| Crystal | Space group | System | Method | Unit-cell edge length a [Å] | Cell length b [Å] | c lattice constant [Å] | Density [g cm⁻³] | Average distance from each atom to its closest neighbor [Å] | Shortest Si–neighbor distance in the first coordination shell [Å] |
|---|---|---|---|---|---|---|---|---|---|
| ordered Ge$_{0.875}$Si$_{0.125}$ | No. 8 | +0.75% [100] uniaxial strain | r2SCAN | 13.32 | 3.990 | 6.893 | 4.941 | 2.432 | 2.411 |